Calculated properties

BaSb₂O₆ [P-31m] / DFT-r2SCAN / computed lowest direct bandgap: 3.93 eV
Li3PS4 [Pmn21] / DFT-HSE06 / computed lowest direct bandgap: 3.93 eV
CsBrCl₂ [Pa-3] / DFT-HSE06 / computed lowest direct bandgap: 4.03 eV
ScTeBr [R3m] / DFT-HSE06 / computed lowest direct bandgap: 2.53 eV